| Compound | Space group | System | Method | Remark | Result |
|---|---|---|---|---|---|
| outward diffusion of O at the Si/Ti-terminated TiSi(210) surface | - | axes b < c < a, the most weakly bound atom of an adsorbed layer of 10.3 O atoms/nm² (10 per cell), with the others left on the surface, from its most stable site 2.15 to 4.3 Å deep to that up to 2.15 Å deep | RPBE on rescaled rev-vdW-DF2 geometries | not checked against measurements | overall activation energy (no ZPE) 0.63 eV |
| amorphous SiO2 surface with OH at an areal density of 4.1 nm⁻² | - | O atom (bonded to H, and to Si of the surface; donating an H bond to O) of intact adsorbed OH, surface concentration Γ = 0.69 nm⁻² | HSE06 ΔSCF on r2SCAN+rVV10 geometries | its lab check passed, but had no case like this; one small patch, and a learned potential made the glass; the surface is metastable, as it has a lower form; a bond of the surface opens | BE(O 1s) relative to E_vac of the surface prior to adsorption (single-line experimental calibration) 537.81 eV; O 1s chemical shift referenced to the substrate's own O 1s line -0.36 eV |
| HCl adsorbed on Si-terminated NiSi2(111) precovered with 15.6 Ni per nm² | - | 1.15 nm² cell | optB88-vdW//rev-vdW-DF2 | the same calculation in rev-vdW-DF2 missed its lab check on clean surfaces; it binds differently on the clean surface | change in adsorption energy relative to the clean surface (positive = weaker binding) -0.18 eV |
| the aqueous conversion of [VO(HPO4)(H2O)4] (distorted octahedral, doublet, ligand bound by 1 phosphoryl O, protonated at phosphoryl O) to [VO(HPO4)(H2O)3] (octahedral, doublet, ligand bound by 2 phosphoryl O, protonated at phosphoryl O) | - | balanced by liquid water; ligand, in any protonation state: phosphate | ωB97M-V/SMD//B3LYP-D4 with no outer waters | not checked against measurements | standard Gibbs free energy change at 25 °C -2.8 kJ/mol |
| initially bare W(110), then modified (added O: 21.2 per nm²) | - | recoil ejection of O from the surface, kick along the outward normal to the O atom, which has 1 O-W bond to the surface and is outermost, 0.85 nm² cell at 0 K, one trajectory after a recoil of 9.18 eV | r2SCAN molecular dynamics | - | potential energy gained by the system at time 5.41 fs 2.78 eV; potential energy gained by the system at time 12.45 fs 5.57 eV; potential energy gained by the system at time 21.87 fs 6.84 eV; potential energy gained by the system at time 36.22 fs 7.62 eV; potential energy gained by the system at time 57.03 fs 8.07 eV |
| amorphous In-Zn oxide (In:Zn = 1:1) | - | Zn atom (bonded to 4 O; 3.95 Å from the defect) at an O vacancy with one H 4.2 Å away (charge +1; as H on metal; the missing O was bonded to 3 In and 1 Zn; the metals nearest to the vacant site are In at 2.0 Å, In at 2.3 Å, In at 2.5 Å, Zn at 2.6 Å and Zn at 2.6 Å) | r²SCAN | such values missed their lab check; a learned potential made the glass | ⁶⁷Zn quadrupolar coupling constant C_Q 33.0 MHz; electric-field-gradient (EFG) asymmetry η 0.20 |
| monoclinic HfO2 | P21/c | In on Hf's site next to N on O's site, charge +1, spin 1/2, on the O site with 3 Hf at a mean 2.08 Å, about C1 symmetry, nucleus: Hf with 7 O at 2.03 to 2.24 Å, 3.08 Å from the atom with the most spin | PBEsol on HSE06 geometries | the isotropic part lacks core polarization | isotropic component of the ¹⁷⁷Hf hyperfine tensor 27.8 MHz; ¹⁷⁷Hf anisotropic hyperfine parameter b (A∥ = a + 2b) 3.08 MHz |
| O-vacancy defect near the interface between SiO2 and GaN(1-100) | - | d = 0.7 Å from interface 1 into a-SiO2, first shell 1 Ga / 1 Si | HSE | one site in one model; this method missed its lab check; includes rebonding | E_T,vert(+1→0) − E_V(GaN) 3.69 eV; relaxation energy after the vertical transition from charge +1 to 0 2.49 eV; E_T,vert(0→+1) − E_V(GaN) 0.04 eV; relaxation energy after the vertical transition from charge 0 to +1 1.16 eV; 1D configuration coordinate offset ΔQ, charge states +1/0 7.1 amu^½ Å |